## COOH on Mo(321)
RPBE//rev-vdW-DF2 results
remark: the same calculation in rev-vdW-DF2 missed its lab check
formation energy referenced to gas-phase H2O, CH4 and H2: 1.22 eV

## interstitial O in amorphous InGaZnO4 (cooled at 270 K/ps), at a site where it rests at charge 0 as a peroxide ion, with O bonded to Zn at 1.91 Å, Zn at 1.98 Å, and O bonded to Ga at 1.91 Å, Zn at 2.16 Å, Fermi level at the conduction band minimum, against ½O2
HSE06 results
remark: a learned potential made the glass; not checked against measurements, and a related check on crystals missed; one site in one model
ΔEf (charge 0): 0.60 eV
ΔEf (charge -2): -1.49 eV

## RuO on Ru(10-15)
RPBE//rev-vdW-DF2 results
remark: the same calculation in rev-vdW-DF2 missed its lab check
formation energy w.r.t. Ru(s) + H2O(g) + H2(g): -0.05 eV

## NH2NH adsorbed on Ir(111) precovered with 1.9 (MeCp) per nm², 1.61 nm² cell
rev-vdW-DF2 results
remark: this method missed its lab check on clean surfaces
E_form using NH3 gas and H2 gas as references: 0.87 eV